Simulation summary

NbFe9O16 in P2_1; r2SCAN+U; enthalpy of formation -1.80 eV atom⁻¹
SnMnAgS4 in Imma; r2SCAN; enthalpy of formation -0.58 eV atom⁻¹